1. Mo1 Nb1 S1 Se3 in P3m1, neutral Nb monovacancy, supercell size: 24 atoms, reference: pure elements: PBE+D2 (remark: doubtful: it includes the strain energy of another functional's geometry) formation energy 4.08 eV
2. ordered Si0.875Ge0.125 in Cm, neutral Si monovacancy (site 5 of 7), 32-atom supercell, Ge-rich conditions: r2SCAN meta-GGA (remark: doubtful: the cell, or its vacuum, may be too small for this result) formation energy 3.18 eV
3. MgCu2 in Fd-3m, neutral Cu-on-Mg antisite, 24-atom cell, Cu-rich: PBE+D3(BJ) (remark: doubtful: it includes the strain energy of another functional's geometry) formation energy 0.70 eV
4. zinc-blende GaN in F-43m, neutral native N interstitial, 32-atom supercell, N-rich conditions: PET-OMat-S (machine-learned potential) formation energy 4.29 eV
5. ordered Sn0.5Si0.5O2 in I41/amd, neutral O monovacancy, supercell size: 36 atoms, reference: pure elements: DFT (PBE) formation energy 4.45 eV
6. Al1 In2 N3 in Cmc21, neutral H in an interstitial position, supercell size: 24 atoms, reference: pure elements: DFT (PBE) formation energy 1.40 eV
7. Al1 Cl6 Cs2 Na1 in Fm-3m, neutral Cl monovacancy, supercell size: 30 atoms, reference: pure elements: DFT (PBEsol) formation energy 3.99 eV
8. Nb1 S8 W3 in Pmm2, neutral Li in an interstitial position, supercell size: 24 atoms, reference: pure elements: rev-vdW-DF2 (remark: doubtful: it includes the strain energy of another functional's geometry) formation energy -1.76 eV
9. SnSi3O8 in Cmmm, neutral Si vacancy (site 1 of 2), 24-atom cell, from the pure elements: PBE+D3 (remark: doubtful: it includes the strain energy of another functional's geometry) formation energy 13.13 eV
10. C1 N1 Ti1 V1 in R3m, neutral N monovacancy, supercell size: 28 atoms, reference: pure elements: DFT (PBEsol) formation energy 1.85 eV
11. In4N2PAs in I-42m, neutral P-on-As antisite, 32-atom cell, from the pure elements: DFT (PBEsol) formation energy -0.23 eV
12. Ge1 Sb2 Se2 Te2 in R3m, neutral Te monovacancy (6-fold site), supercell size: 28 atoms, reference: pure elements: optB86b-vdW (remark: doubtful: it includes the strain energy of another functional's geometry) formation energy 1.81 eV
13. B1 InN, neutral In monovacancy, 32-atom supercell, In-rich conditions: PET-MAD-S 1.6 (machine-learned potential) formation energy 4.69 eV
14. C5 Hf4 Ta1 in I4/m, neutral Ta on the Hf site, supercell size: 30 atoms, reference: pure elements: r2SCAN meta-GGA formation energy 0.84 eV
15. Ir2 Mg1 O4 in Fd-3m, neutral Mg on the Ir site, supercell size: 28 atoms, reference: pure elements: DFT-LDA (remark: doubtful: it includes the strain energy of another functional's geometry) formation energy -6.42 eV
16. Na2 Ni1 O2 in Immm, neutral Ni monovacancy, supercell size: 35 atoms, reference: pure elements: r²SCAN+rVV10 (remark: doubtful: it includes the strain energy of another functional's geometry) formation energy 3.29 eV
17. ordered GaP0.5As0.5 in P2, neutral As on the P site (site 2 of 2), supercell size: 32 atoms, reference: pure elements: DFT-LDA formation energy 0.15 eV
18. Al3 Co1 Pt1 Rh1 in P4mm, neutral Pt on the Co site, supercell size: 24 atoms, reference: pure elements: DFT (PBE) formation energy -0.53 eV
19. ordered In0.4Ga0.6N in R3m, neutral N monovacancy (site 5 of 5), supercell size: 30 atoms, reference: pure elements: PET-OMat-S (machine-learned potential) formation energy 2.59 eV
20. Ag1 Cu7 O4 in C2/m, neutral Cu monovacancy (site 4 of 4), supercell size: 36 atoms, reference: pure elements: DFT-LDA (remark: doubtful: it includes the strain energy of another functional's geometry) formation energy 1.14 eV
21. AlVC2 in P63mc, neutral C interstitial, 32-atom cell, from the pure elements: DFT (PBEsol) formation energy 1.32 eV
22. In1 Sb3 Se3 Te3, neutral Te on the Se site (site 1 of 3) in a sheet, supercell size: 20 atoms, reference: pure elements: optB88-vdW (remark: doubtful: it includes the strain energy of another functional's geometry) formation energy 0.38 eV
23. ordered Sn0.25Ge0.75 in Cm, neutral Ge monovacancy (site 8 of 9), 24-atom supercell, Sn-rich conditions: DFT (PBEsol) formation energy 2.02 eV
24. TiMoS4 in P-6m2, neutral Ti interstitial, 24-atom cell, from the pure elements: revPBE (remark: doubtful: it includes the strain energy of another functional's geometry) formation energy -1.67 eV